Zn2SiO4 [I-42d], -2% biaxial strain in the (001) plane; PBE; strain normal to the (001) plane: 2.676 %
orthorhombic YCuOS [#25], (001) biaxial strain, ε = +1.6%; PBEsol (remark: doubtful); strain normal to the (001) plane: -1.725 %
tetragonal Sn2NbTiO6 [#107], (001) biaxial strain, ε = +1.5%; PBEsol; strain normal to the (001) plane: -2.182 %
tetragonal MgRuSn4 [#140], (001) biaxial strain, ε = +2.4%; PBE; strain normal to the (001) plane: -1.104 %
tetragonal Y3Ge6N11 [#100], (001) biaxial strain, ε = +1%; PBEsol; strain normal to the (001) plane: -0.143 %
tetragonal Pd2NiGe2Si [#115], (001) biaxial strain, ε = -1.2%; PBEsol; strain normal to the (001) plane: 1.303 %
tetragonal La2CrO6 [#121], (001) biaxial strain, ε = -1.5%; PBE; strain normal to the (001) plane: 1.604 %
tetragonal SnSi2Ge3 [#119], (001) biaxial strain, ε = +1.5%; PBEsol; strain normal to the (001) plane: -1.232 %
Ba2SnTiO6 [P4/mmm], -0.8% biaxial strain in the (001) plane; PBE; strain normal to the (001) plane: 0.578 %
tetragonal TaWRu3Co3 [#99], (001) biaxial strain, ε = -0.75%; r2SCAN; strain normal to the (001) plane: 0.800 %
tetragonal Mo5Ge3 [#140], (001) biaxial strain, ε = -0.8%; PBE; strain normal to the (001) plane: 0.636 %
Sc2AsPO8 [I-4m2], +0.75% biaxial strain in the (001) plane; r2SCAN; strain normal to the (001) plane: -0.441 %
tetragonal MnCo7 [#123], (001) biaxial strain, ε = -1.2%; PBEsol; strain normal to the (001) plane: 1.240 %
tetragonal molybdenum monoboride (MoB) [#141], (001) biaxial strain, ε = -1.6%; LDA; strain normal to the (001) plane: 1.150 %
tetragonal erbium niobate (ErNbO4) [#119], (001) biaxial strain, ε = -1%; PBEsol; strain normal to the (001) plane: 1.344 %
tetragonal Mg4Ir10CoNiB4 [#83], (001) biaxial strain, ε = -3.6%; PBEsol; strain normal to the (001) plane: 2.877 %